Computed values

Compound	Symmetry	Functional	Computed Eg [eV]
FeHf14ZrO32	P1, No. 1	r2SCAN0	2.37